{"formula": "an O vacancy with added F near the interface of amorphous Al2O3 on β-Ga2O3(-201)", "case": "1.1 Å into the β-Ga2O3 from interface 1", "xc": "HISS", "remark": "one site in one model; shallow levels aren't counted", "stable charge across the gap of β-Ga2O3 [e]": 1}